Calculations on a free-standing (010) slab of antipolar orthorhombic (Pbca) Hf0.5Zr0.5O2 with 6 cation layers (indexed on a 10.0 × 5.2 × 5.1 Å cell, Hf and Zr in alternate planes, with 2 × (O replaced by 2 F) on each face per 51 Å² cell) with r2SCAN+rVV10 (remark: not checked against measurements; the k-mesh can miss a band edge) yield an electron affinity from the bulk band edge for the surface with the higher vacuum level of 3.93 eV and a bulk-referenced electron affinity (lower-vacuum-level side) of 3.76 eV.